Calculated properties

Cu2Ga2SeS3 (C2) by MS-B86bl → hole mass (harmonic mean over directions) 0.357 m_e, energy of mixing from CuGaSe2 and CuGaS2 in the I-42d structure 5.452 meV/atom